crystal, space group, case, theory, remark, result
α-cristobalite SiO2(101) surface with 4.9 single silanol groups per nm², -, "band of the antisymmetric C-H stretch of CH3 bonded to O (2 modes per cell) at the reacting site after the step O-H* + SiMe3(OMe) → O-SiMe2(OMe)* + CH4, 1.6 nm² surface cell", r2SCAN+rVV10, not checked against measurements; the product may have lower forms, IR intensity per cell from the dynamic dipole normal to the surface 6.2 km/mol
polar Pca2₁ phase of ZrO2 with 3.12 cat.% Ba and 3.12 cat.% Mo, -, "fully relaxed, one Zr30BaMoO64 SQS, uniform shift-across (SA) switching path through Pbcm, O passing through the cation planes", LDA, the same calculation in r2SCAN+rVV10 missed its lab check; real films switch at far lower fields, "E_c (intrinsic, max. path slope, forward) 13.9 MV/cm; intrinsic E_c from the steepest slope of the path (backward) 16.1 MV/cm"
amorphous In-Ga mixed oxide with a molar In-to-Ga ratio of 2:1, -, "O atom (bonded to 4 In; 2.41 Å from the defect) at interstitial H (charge +1; as a hydroxyl; nearest metals In at 2.4 Å, In at 2.4 Å, In at 2.7 Å, Ga at 2.7 Å and Ga at 2.9 Å)", r2SCAN, such values missed their lab check; a learned potential made the glass, oxygen-17 quadrupolar coupling C_Q 2.06 MHz; quadrupolar asymmetry parameter η_Q 0.25
rhombohedral bismuth telluride, R-3m, Gd at the Bi position (Gd_Bi), DD-RSH-CAM, this method missed its lab check, sole stable charge state 0.00 e
(dimethylamino)trimethylsilane (DMATMS) adsorbed on the bare GaP(110) surface, -, "molecular adsorption, coverage 0.80 nm⁻²", r2SCAN+rVV10, -, "Bader charge on the adsorbate (net, positive for electron loss) 0.09 e; adsorption-induced vacuum level shift -1.12 eV"
hexagonal boron nitride, -, "C–B defect pair (C_N–B_N), charge state 0, total spin S = 1/2, near-C1 symmetry, experimental lattice constants", HSE06, -, total boron spin population 0.79 electrons; total carbon spin population 0.08 electrons; total nitrogen spin population 0.14 electrons
gas-phase ion-pair formation e⁻ + Zr(NMe2)3(SMe) → Zr(NMe2)2(SMe)⁺ + NMe2⁻ + e⁻, -, -, r2SCAN-D4//ωB97X-D3(BJ), not checked against measurements, thermochemical threshold E_th(0 K) 8.70 eV
m-zirconia, -, "O–Hf defect pair (O_i–Hf_Zr), charge -1, spin 1/2, about C1 symmetry, nucleus: O with 2 O at 2.04 to 2.33 Å and 3 Zr at 2.11 to 2.35 Å, part of the defect and with the most spin", r2SCAN on HSE06 geometries, this charge is never the stable one; in a test radical the isotropic part was over 25% off the all-electron value, "isotropic hyperfine interaction with the oxygen-17 nucleus -87.5 MHz; axial component of the ¹⁷O hyperfine tensor, (A∥ − A_iso)/2 -93.4 MHz"